DFT results

When the Au-Ag-In compound Au2AgIn (space group P4/mmm, tetragonal) is calculated with PET-MAD-S 1.6 (machine-learned potential), the bulk elastic modulus is 84 GPa. We ran GGA-PBEsol on the Sc-Ir-Cu compound Sc4Ir2Cu (space group R-3m, rhombohedral) and found that its bulk elastic modulus is 123 GPa.